compound & system & functional & remark & net Bader charge of the reacting Cu atom at the TS [e] & net Bader charge of the reacting Mo atom at the TS [e] & net Bader charge of the reacting Cl atom at the TS [e] \\
\hline
bare Cu(111) surface & reaction MoCl5 → MoCl4* + Cl* at a full inhibitor layer of ethanol (bound by EtOH → C2H5O* + ½ H2; 4.7 per nm²), A = 1.48 nm² per cell & r2SCAN+rVV10 & an unconfirmed saddle; the inhibitors move aside, over an unknown barrier & 0.14 & 1.47 & -0.58 \\